First-principles data

| Crystal | Space group | System | Functional | Remark | Result |
|---|---|---|---|---|---|
| GaPS2Se2 | P222, no. 16 | - | r²SCAN+rVV10 | - | magnetic moment 0.0 μB/atom |
| Ba3La2O6 | P-3m1 | neutral O vacancy, O-rich | r2SCAN | - | formation energy 6.1 eV |
| AuNdSb2 | P4/nmm, no. 129 | neutral Au-site vacancy | r²SCAN+rVV10 | 4f moments left out | change of the net moment by a vacancy 0.00 μB |
| Ba3Bi2(PO4)4 | C2/c | - | HSE06 | - | calculated band gap 5.6 eV |
| LiMgO4V | Cmcm, no. 63 | - | r²SCAN+rVV10 | - | density 3.27 g/cm³; energy above competing phases -5 meV/atom; cohesive energy 5.59 eV/atom |
| N3ScZr2 | C2/m, no. 12 | - | r2SCAN | - | volume 12 Å³/atom |
| TlBa3I7 | Cmcm | - | r²SCAN+rVV10 | - | bulk modulus 19 GPa |
| ErNiGe | Pnma | - | r2SCAN | - | bulk modulus 119 GPa |